First-principles data

compound  symmetry  system  theory  remark  result
Cu₂TiSe₃  C2/m  interstitial H  r²SCAN with HSE06 band edges  -  unpaired electron count at charge +1 0.00; unpaired electron count at charge 0 1; unpaired electron count at charge -1 0.00
Ti3O3N2  Cmcm  interstitial O  r²SCAN with HSE06 band edges  further charges may be stable  unpaired electron count at charge +4 0.00; unpaired electron count at charge +2 2; unpaired electron count at charge 0 0.00; unpaired electron count at charge -2 0.00
β-CdP₂  -  P-site S, 8b site (0.02, 0.02, 0.63)  r²SCAN with HSE06 band edges  -  unpaired electron count at charge +1 0.00; unpaired electron count at charge 0 1; unpaired electron count at charge -1 0.00
CuAu-ordered Ga₀.₅Al₀.₅N  -  N-on-Al antisite  r²SCAN with HSE06 band edges  -  unpaired electron count at charge +2 0.00; unpaired electron count at charge +1 1; unpaired electron count at charge 0 0.00; unpaired electron count at charge -1 1; unpaired electron count at charge -2 0.00
Mg2VN3  Cmc21  O on N's site, site 8b at 0.15 0.18 0.58  r²SCAN with HSE06 band edges  further charges may be stable  unpaired electron count at charge +1 0.00; unpaired electron count at charge 0 1
SrSnF₆  Fm3̄m  native F interstitial  r²SCAN with HSE06 band edges  -  unpaired electron count at charge +1 0.00; unpaired electron count at charge 0 1; unpaired electron count at charge -1 0.00
AgZn₂AlS₄  I4̄2m  Zn-site Li  r²SCAN with HSE06 band edges  -  unpaired electron count at charge 0 1; unpaired electron count at charge -1 0.00
CaWO4  I41/a  Cl on O's site  r²SCAN with HSE06 band edges  further charges may be stable  unpaired electron count at charge +1 0.00; unpaired electron count at charge 0 1
RbYS2  R-3m  P on S's site  r²SCAN+rVV10 with HSE06 band edges  -  unpaired electron count at charge +3 0.00; unpaired electron count at charge +2 1; unpaired electron count at charge 0 1; unpaired electron count at charge -1 0.00
Li₈Nb₂O₉  P1̄  native Nb interstitial  r²SCAN with HSE06 band edges  -  unpaired electron count at charge +5 0.00; unpaired electron count at charge +2 1; unpaired electron count at charge +1 2; unpaired electron count at charge 0 3
olivine-type Ca₂SiS₄  -  Ca-site vanadium, on the 4c site with fractional coordinates (0.23, 0.25, 0.48)  r²SCAN with HSE06 band edges  -  unpaired electron count at charge +2 1; unpaired electron count at charge +1 2; unpaired electron count at charge 0 3; unpaired electron count at charge -1 4
Na₂Cu₄S₃  C2/m  S-site P, crystallographic site 4i, (x, y, z) = (0.03, 0, 0.77)  r²SCAN with HSE06 band edges  -  unpaired electron count at charge 0 1; unpaired electron count at charge -1 0.00
Ba3In2P4  C2/c  C on P's site, site 8f at 0.16 0.09 0.57  r²SCAN+rVV10 with HSE06 band edges  -  unpaired electron count at charge +2 1; unpaired electron count at charge +1 0.00; unpaired electron count at charge 0 1; unpaired electron count at charge -1 0.00
Zn₂Si₂AsP₃  C2  As vacancy  r²SCAN with HSE06 band edges  -  unpaired electron count at charge +1 0.00; unpaired electron count at charge 0 1; unpaired electron count at charge -1 0.00
ordered W₀.₅Mo₀.₅S₂  P3̄m1  S vacancy, 2d site at (1/3, 2/3, 0.44)  r²SCAN+rVV10 with HSE06 band edges  -  unpaired electron count at charge 0 0.00; unpaired electron count at charge -1 1; unpaired electron count at charge -2 0.00
Y₃ONS₂  C2/m  S-site P, crystallographic site 4i, (x, y, z) = (0.36, 0, 0.53)  r²SCAN with HSE06 band edges  -  unpaired electron count at charge +3 0.00; unpaired electron count at charge +2 1; unpaired electron count at charge +1 0.00; unpaired electron count at charge 0 1; unpaired electron count at charge -1 0.00
Sm₂Ti₂O₅S₂  I4/mmm  Ti-site vanadium  r²SCAN with HSE06 band edges  -  unpaired electron count at charge +1 0.00; unpaired electron count at charge 0 1; unpaired electron count at charge -1 2
Cd₄TeSeS₂  I4̄2m  Cd vacancy  r²SCAN+rVV10 with HSE06 band edges  -  unpaired electron count at charge +2 0.00; unpaired electron count at charge 0 0.00; unpaired electron count at charge -1 1; unpaired electron count at charge -2 0.00
alpha-BeCl₂  Ibam  Cl-site O  r²SCAN+rVV10 with HSE06 band edges  -  unpaired electron count at charge +1 0.00; unpaired electron count at charge 0 1; unpaired electron count at charge -1 0.00
Cu₂InAlSe₄  I4̄  In-site Sn  r²SCAN with HSE06 band edges  -  unpaired electron count at charge +1 0.00; unpaired electron count at charge 0 1; unpaired electron count at charge -1 0.00
ordered Mg₀.₂Cd₀.₈S  I4̄  Mg vacancy  r²SCAN+rVV10 with HSE06 band edges  -  unpaired electron count at charge +4 0.00; unpaired electron count at charge +2 0.00; unpaired electron count at charge 0 0.00; unpaired electron count at charge -1 1; unpaired electron count at charge -2 0.00
CsSbH₂Cl₈  P1̄  Cs vacancy  r²SCAN+rVV10 with HSE06 band edges  further charges may be stable  unpaired electron count at charge 0 1; unpaired electron count at charge -1 0.00
double perovskite NaCa₂IO₆  -  Na-on-Ca antisite  r²SCAN with HSE06 band edges  further charges may be stable  unpaired electron count at charge 0 1; unpaired electron count at charge -1 0.00
Sc₁₁Nb₃O₂₄  P1  native Sc interstitial  r²SCAN with HSE06 band edges  further charges may be stable  unpaired electron count at charge +3 0.00; unpaired electron count at charge +2 1; unpaired electron count at charge +1 2
TlLaGeSe₄  Pbca  La-site Mg  r²SCAN+rVV10 with HSE06 band edges  -  unpaired electron count at charge +1 0.00; unpaired electron count at charge 0 1; unpaired electron count at charge -1 0.00
ordered Sr₀.₂₅Ca₀.₇₅O  Pm3̄m  Sr vacancy  r²SCAN with HSE06 band edges  further charges may be stable  unpaired electron count at charge 0 2; unpaired electron count at charge -1 1; unpaired electron count at charge -2 0.00
Cu₂InAlS₄  I4̄2m  In-on-Cu antisite  r²SCAN with HSE06 band edges  -  unpaired electron count at charge +2 0.00; unpaired electron count at charge +1 1; unpaired electron count at charge 0 0.00
CaFe2O4-type SrSc₂O₄  -  Sc-on-Sr antisite  r²SCAN with HSE06 band edges  further charges may be stable  unpaired electron count at charge +1 0.00; unpaired electron count at charge 0 1
h-YInO₃  -  native O interstitial  r²SCAN with HSE06 band edges  -  unpaired electron count at charge +2 0.00; unpaired electron count at charge +1 1; unpaired electron count at charge 0 0.00; unpaired electron count at charge -1 1; unpaired electron count at charge -2 0.00
Sr₂ZnBiP  P2₁/m  Zn vacancy  r²SCAN+rVV10 with HSE06 band edges  -  unpaired electron count at charge 0 0.00; unpaired electron count at charge -1 1; unpaired electron count at charge -2 0.00
BaSrZn₂O₂Se₂  P3m1  Zn vacancy, 1c position, (x, y, z) = (2/3, 1/3, 0.77)  r²SCAN with HSE06 band edges  -  unpaired electron count at charge +3 1; unpaired electron count at charge +2 0.00; unpaired electron count at charge 0 0.00; unpaired electron count at charge -2 0.00
MgSnO₃  R3c  Sn-site Sb  r²SCAN with HSE06 band edges  further charges may be stable  unpaired electron count at charge +1 0.00; unpaired electron count at charge 0 1